Computed values

Formula, Symmetry, System, Functional, Remark, Result, measured
orthorhombic Nb₂AsP, Imm2, -, PBE, doubtful, N(E) within ~0.2 eV of E_F 0.175 states/eV per atom; ⟨v_F⟩ 3.100 10⁵ m/s, -
orthorhombic PbSnO₂, Imma, "(110) face, film thickness 7.9 Å", HSE06@PBE, -, calculated band gap 2.1 eV, -
cubic K₃SbTe₄, I4̄3m, -, PBEsol, -, calculated largest energy gap near the Fermi level 1.079 eV; calculated HOMO-LUMO energy gap ΔE_HL 0.213 eV, -
trigonal TaNbCN, P3m1, "(112̄0) face, film thickness 6.0 Å", PET-OMAD-S (machine-learned potential), -, surface energy σ 3.2 J m-2, -
CdSnO3, Pnma, -, PET-MAD-S 1.6 (machine-learned potential), -, mean atomic volume 12 Å³/atom, -
rhombohedral Ag₂Al₅, R3̄m, "neutral nitrogen in an interstitial position, 28-atom supercell, Ag-rich conditions", r²SCAN, doubtful: it includes the strain energy of another functional's geometry, ΔE_f -0.9 eV, -
orthorhombic Pd₂Pt₄Ge₃, Amm2, "(010) face, film thickness 17.4 Å", AM05, doubtful: it includes the strain energy of another functional's geometry, surface energy σ 1.7 J m-2, -
tetragonal Ti₂Ru₃RhAl₂, I4̄m2, "neutral rhodium vacancy defect, periodic cell with 32 atoms", PBE, -, N(E) within ~0.4 eV of E_F 0.430 states/eV per atom, -
Cu2GaBi, P-6m2, -, PBEsol, -, calculated band gap 0.0 eV, -
α-quartz SiO2, P3121, "(10-10) surface, 10.0 Å film", PBEsol, -, electron affinity χ 4.1 eV, "SiO2 (amorphous): electron affinity 0.9 eV (300 K, approximate)"
hexagonal Ta₅Si₃, -, "neutral silicon vacancy defect, 32-atom supercell, Ta-rich conditions", PET-OMat-S (machine-learned potential), -, ΔE_f 1.9 eV, -
rhombohedral GeBiSbSe₄, R3m, "free-standing 2D crystal, 1-layer slab", rev-vdW-DF2, doubtful, electron work function 5.0 eV, -
rhombohedral MgZnGe₂O₆, R3, -, SevenNet-l3i5 (machine-learned potential), -, mean atomic volume 10 Å³/atom, -
monoclinic HfZr₅N₆, C2/m, "substitutional fluorine impurity at the nitrogen site (next to 2 Hf and 4 Zr), with 8.33% fluorine", PBEsol, -, "unit-cell parameter a 16.71 Å; b lattice parameter 3.232 Å; lattice parameter c 5.597 Å; ⟨d_NN⟩ (dopant site, 6-fold coordination) 2.420 Å; per-atom volume change ΔV/V_0 1.280 %", -
rhombohedral NiAl, R3̄m, -, PBE, -, N(E) within ~0.4 eV of E_F 0.432 states/eV per atom, -
orthorhombic SnSiO₄, C222₁, "substitutional phosphorus impurity at the oxygen site (site 1 of 2), with 12.5% phosphorus", PBEsol, -, net spin magnetic moment per cell 1 μ_B; largest atomic spin magnetic moment 0.367 μ_B, -
monoclinic HfTiO₄, P2₁/m, "(010) face, film thickness 5.5 Å", LDA+U, -, calculated lowest direct bandgap 3.873 eV, -
monoclinic InScAlN₃, Cm, -, PET-OMat-S+D3(BJ) (machine-learned potential), -, compression modulus 151 GPa, -
Co2FeAl, P4/mmm, "(110) surface, 8.1 Å film", MACE-MPA-0 (machine-learned potential), -, surface energy σ 2.2 J m-2, -
SrTe, -, "(110)-oriented film, around 9 angstroms thick, outermost strontium swapped out for barium", LDA, -, calculated lowest direct bandgap 1.997 eV, -
tetragonal SrZrO3, I4/mcm, -, LAK, doubtful: it includes the strain energy of another functional's geometry, ΔH_f -3.7 eV/atom, SrZrO3 (Pnma): formation enthalpy -1767.3 kJ/mol (298 K)
HgZnSeTe, P3m1, "(11-20) surface, 10.8 Å film", r²SCAN, -, surface energy σ 0.2 J m-2, -
monoclinic W₂Cr₅, C2/m, "(110) face, film thickness 4.0 Å", r²SCAN, doubtful, electron work function 4.4 eV, -
monoclinic AgPdZn₂, P2/m, -, PW91, doubtful: it includes the strain energy of another functional's geometry, mixing enthalpy with respect to R3̄m AgZn and R3̄m PdZn -13.61 meV atom⁻¹, -
bcc Nb, -, "neutral hydrogen in an interstitial position, periodic cell with 32 atoms", PBE, doubtful, N(E) within ~0.4 eV of E_F 1.314 states/eV per atom, -
Cd3SSeTe, P3m1, "neutral Te-on-S antisite, 24-atom cell, from the pure elements", PBEsol, -, ΔE_f 0.3 eV, -
orthorhombic In₂AlAs₂Sb, Imm2, "(010) face, film thickness 8.6 Å", PBE, doubtful: it includes the strain energy of another functional's geometry, surface energy σ 0.5 J m-2, -
tetragonal WFeGa₂Ge₂, P4̄m2, -, MACE-MPA-0 (machine-learned potential), -, mean atomic volume 16 Å³/atom, -
TaNbC2, P-6, -, PBEsol, -, N(E) within ~0.4 eV of E_F 0.562 states/eV per atom, -
tetragonal Ru₂Al₃, I4/mmm, "substitutional zinc impurity at the aluminum site (next to 6 Al and 8 Ru), sublattice concentration 1/15", r²SCAN, -, substitutional energy 1.5 eV, -
monoclinic AgAl, P2/m, "(100) face, film thickness 13.5 Å", PBE, -, mean nearest-neighbour distance 2.692 Å; film thickness (nucleus to nucleus) 11.90 Å; shortest interatomic distance d_min 2.619 Å, -
rock-salt ZrN, -, "(110) face, film thickness 8.1 Å", PBEsol, -, surface energy σ 3.0 J m-2, -